Calculated properties

Calculations on Ti$_{4}$GeBi$_{2}$ (I4/mcm, No. 140) with r2SCAN yield an energy of formation of -0.43 eV per atom.

Calculations on Na$_{3}$HO (P2$_{1}$/m, No. 11) with r2SCAN yield an energy of formation of -0.86 eV per atom.